First-principles data

Task: estimate the GW (G0W0 from r2SCAN) result for CsRbGeBr$_{4}$ (space group I4mm) (+1% isotropic strain within the (110) plane).
Answer: computed minimum vertical band gap 2.280 eV

Q: What does TASK give for Hf2ZrTiO8 (space group I-42m)?
A: The computed minimum vertical band gap is 4.557 eV.

Task: estimate the evGW@r2SCAN result for Tl$_{3}$TeBr (space group C2/m) ((100)-plane biaxial strain: +3%, cell clamped out of plane).
Answer: computed minimum vertical band gap 1.471 eV

Q: What does r2SCAN0 give for Pb3HgSTe3 (space group R3m) (remark: doubtful: this method may have relaxed the cell to another structure than the given one)?
A: The computed minimum vertical band gap is 1.822 eV.